formula	space group	theory	Js [T]	electron spin polarisation at εF [%]
Ti3Nb2Mn	P21/m, No. 11	r²SCAN	0.040	30
Sc4Zr	I4/m, No. 87	r²SCAN	0.011	35